Simulation summary

According to SevenNet-0 (machine-learned potential), Li1 Mg14 Sn1 (Amm2, no. 38) has a formation energy of -0.04 eV atom⁻¹.